Compound, Space group, Case, Functional, Remark, Result
a-TiO₂ with a surface OH coverage of 4.1 per nm², -, "reaction [C2H5O]* + Ru(tmm)(CO)3 → [C2H5O]Ru(tmm)(CO)2* + CO (Ru(tmm)(CO)3 = tricarbonyl(trimethylenemethane)ruthenium) at a full inhibitor layer of ethanol (bound by EtOH + OH* → C2H5O* + H2O; 4.1 per nm²), surface cell area 1.46 nm²", r²SCAN+rVV10, not checked against measurements; an unconfirmed saddle; one patch of a glass that a learned potential made, ΔETS (vs. separated reactants) 1.03 eV; transition-state energy relative to the adsorbed state 1.73 eV
phosphorus–nickel neutral-atom pair in isolation, -, "lowest state identified, spin-unrestricted SCF", scalar-relativistic r²SCAN, -, S² expectation value at an internuclear distance of 1.1 Å 3.76; S² expectation value at an internuclear distance of 1.2 Å 3.76; S² expectation value at an internuclear distance of 1.3 Å 3.76; S² expectation value at an internuclear distance of 1.4 Å 0.76; S² expectation value at an internuclear distance of 1.5 Å 0.76; S² expectation value at an internuclear distance of 1.6 Å 0.76
gaseous HfH(NMe2), -, name: (dimethylamido)hydridohafnium, ωB97M-V without VV10//ωB97X-D3(BJ), not checked against measurements; the spin-orbit correction may lower a closed shell slightly too much, average static electronic dipole polarizability 16.7 Å^3
"H₂S/α-cristobalite SiO₂(101), surface groups: 2.4 OSiMe3 nm⁻² + 2.4 OH nm⁻²", -, molecularly adsorbed at 0.61 per nm², r²SCAN+rVV10, not checked against measurements; one of several forms of this termination, E_ads (negative for stable adsorption) -0.48 eV
gas-phase dissociative electron attachment e⁻ + Ta(NtBu)(NEtMe)2 → Ta(NtBu)(NEtMe)⁻ + NEtMe, -, -, PBE0-D3(BJ)//ωB97X-D3(BJ), not checked against measurements, minimum energy thermochemically required for the reaction at 0 K 3.32 eV
"BCl₃ on F-terminated monoclinic HfO₂(-111), 18.3 F per nm²", -, molecularly adsorbed at 0.76 per nm², r²SCAN+rVV10, "not checked against measurements; the surface is metastable, as it has a lower form", E_ads (negative for stable adsorption) -0.44 eV
"initially bare Si(111), with adatoms and rest atoms (2×2), after adsorbing 5.2 H per nm²", -, "removal of one surface atom as SiH(g), 1.53 nm² cell", RPBE//r²SCAN+rVV10, "not checked against measurements; a rebuilt layer, which a real surface needn't reach; an upper bound", "lowest-energy removal cost among the sites examined, any ligands taken off the surface 4.47 eV"
4H-carborundum, "P6₃mc, no. 186", "boron–oxygen defect pair (BC–OC), 4H polytype, charge -1, C1 symmetry, atom: the defect's O, with 2 Si as neighbours", r2SCAN meta-GGA, -, Einstein wavenumber ν̃_E in the stiffest direction with the remaining atoms held fixed 838 cm⁻¹; Einstein-oscillator wavenumber ν̃_E for one atom vibrating along its second-stiffest axis in an otherwise rigid lattice 406 cm⁻¹; single-atom vibrational frequency in the softest direction with all other atoms frozen 325 cm⁻¹